According to r2SCAN+rVV10//rev-vdW-DF2, HF* → F* + H* on F-precovered Ru(0001) (11.8 F atoms/nm²) (surface cell area 1.02 nm²) (remark: the same calculation in rev-vdW-DF2 missed its lab check on clean surfaces' barriers) has a reverse reaction barrier with respect to separately adsorbed products of 0.45 eV and a transition-state energy relative to the gas-phase reactant of 1.10 eV.